Calculated properties

PBEsol predicts that Y4ScAu5 in #123 has a lowest optical phonon frequency at Γ (imaginary shown as negative) of 34.05 cm^-1.